First-principles data

C₁₄H₁₄N₂S₃ in P1̄ / r2SCAN+rVV10 / density-of-states mass of conduction electrons 3.2 m0 / Nc at 300 K 1.4e+20 cm^-3 / energy separation between the two lowest conduction bands 0.21 eV / effective mass of holes 1.7 m0 / hole DOS mass mdh 3.7 m0 / valence band effective density of states Nv at 300 K 1.8e+20 cm^-3
Co1 P1 Ta4 in P4/mcc / r2SCAN meta-GGA / DOS at the Fermi level 0.48 per eV per atom